DFT results

elemental silicon, Ge–vacancy pair (Ge$_{Si}$–v$_{Si}$), net spin 1 μB at charge +1 and 0 μB at charge 0 by HSE06 (remark: the spin is unsure; a lower electronic state was found; from an extrapolated curve; such barriers missed their lab check, and real ones can be far lower) => classical barrier to electron trapping by the defect in charge state +1, from configuration-coordinate curves 0.29 eV, non-radiative electron-capture barrier by Marcus theory, starting from charge state +1 0.21 eV, Marcus barrier for valence-band hole capture by the 0 charge state 0.03 eV